formula, symmetry, case, observed, method, remark, result
W5Si3, I4/mcm, -, "formation enthalpy = -195 kJ/mol (tetragonal, 298 K)", RPBE//rev-vdW-DF2, -, formation energy per atom -0.15 eV/atom
SiFI3(ads) → SiI3(ads) + F(ads) on Si-terminated CoSi2(111), -, -, -, optB88-vdW//rev-vdW-DF2, not checked against measurements, "reaction energy E_rxn, non-interacting separate adsorbates -0.62 eV"
clean (001) surface of GaAs in the c(4×4)β structure, -, "reaction Si2H6(g) → SiH3* + SiH3* (dissociative adsorption) at the two atoms of one dimer (bare As and bare As), dimer located midway along its block, lateral cell area 1.28 nm²", -, RPBE//r2SCAN+rVV10, not checked against measurements, ΔE_ads before reaction (negative if bound) 0.34 eV
Y_Ti substitutional defect in amorphous Ti42C17N41, -, averaged over sites, -, RPBE on r2SCAN geometries, not checked against measurements; a learned potential made the glass, substitutional formation energy referenced to bulk Y and bulk Ti 1.18 eV